{"compound": "Fe5Ir3", "space_group": "Cmmm", "system": "(221) slab", "method": "r²SCAN+rVV10", "workfunction [eV]": 5.04}
{"compound": "rock-salt RaSe", "method": "r²SCAN+rVV10", "V/N [Å³ per atom]": 39.4}
{"compound": "Zr4Os2N", "space_group": "Fd-3m", "system": "(100) surface", "method": "r²SCAN", "workfunction [eV]": 3.29}
{"compound": "LaMg4Zn2", "space_group": "P4_2/mnm", "method": "r²SCAN", "⟨ε_2^inter⟩ (λ = 800–2500 nm)": 55.5, "spectrally averaged (700–1350 nm) volume-normalised absorption of a small nanosphere in water [μm² per μm³]": 3.27, "spectrally averaged (400–700 nm) volume-normalised absorption of a small nanosphere in water [μm² per μm³]": 17.1}
{"compound": "RbLiMoO4", "space_group": "Cc", "method": "r²SCAN+rVV10", "density [g/cm^3]": 3.35, "energy relative to the most stable decomposition products [meV/atom]": -2, "cohesion energy [eV per atom]": 5.15}
{"compound": "HfTi2N", "space_group": "Cmmm", "system": "(041) slab", "method": "r²SCAN", "specific surface energy [J m⁻²]": 2.36}
{"compound": "Ho3Fe4Ge4", "space_group": "Immm", "method": "r²SCAN", "remark": "4f moments left out", "net magnetization [μB per atom]": 0.00}
{"compound": "CsNO3", "space_group": "Pmmn", "method": "the Bethe-Salpeter equation for an X-ray absorption spectrum (on r²SCAN's bands)", "X-ray absorption cross section at the first maximum of the nitrogen K edge from the Bethe–Salpeter equation [Mb]": 7.09}
{"compound": "Sr2Ta2O7", "space_group": "Fd-3m", "system": "(110) surface", "method": "r²SCAN", "remark": "may be polar", "specific surface energy [J m⁻²]": 1.56}
{"compound": "CuAl2Se4", "space_group": "I-4", "method": "LDA", "rigidity modulus [GPa]": 15, "elastic modulus [GPa]": 41}
{"compound": "BiMoO4", "space_group": "Pnna", "method": "vdW-DF3-opt2", "density [g/cm^3]": 7.58, "energy relative to the most stable decomposition products [meV/atom]": 65, "electronic density of states at the Fermi level N(E_F) [per eV per atom]": 0.32}
{"compound": "RaCr2O6", "space_group": "C2/m", "method": "r²SCAN+U", "V/N [Å³ per atom]": 15.5}
{"compound": "Lu3Os3Ga8Sb", "space_group": "Pm-3m", "method": "HSE06", "calculated VBM–CBM gap [eV]": 0.00}
{"compound": "TlFeF6", "space_group": "R-3", "method": "HSE06 with independent particles", "Abbe number ν_d calculated with HSE06 bands": 34.7, "HSE06 high-frequency dielectric constant in the independent-particle approximation": 2.35, "α_HSE06(193 nm) [per μm]": 31.45}
{"compound": "HfZr2N", "space_group": "Immm", "method": "r²SCAN", "V/N [Å³ per atom]": 18.1}
{"compound": "CuTaS3", "space_group": "Pnma", "system": "(102) slab", "method": "r²SCAN", "specific surface energy [J m⁻²]": 0.29}